[ωB97X-D3(BJ)] intermediate of the gas-phase reaction Ti(N(CH3)2)4 + Si(NH2)4 → Ti(N(CH3)2)3(NH2) + Si(NH2)3(N(CH3)2), singlet, with both the old and the new bonds; second reactant: a molecular model of an amino group; surface modeled: silicon nitride: Ti-N distance (bond that the reaction breaks) = 2.23 Å, Ti-N Mayer bond order (bond that the reaction breaks) = 0.39, Si-N distance (bond that the reaction breaks) = 1.79 Å, Si-N Mayer bond order (bond that the reaction breaks) = 0.98, Ti-N distance (bond that the reaction forms) = 2.32 Å, Ti-N Mayer bond order (bond that the reaction forms) = 0.38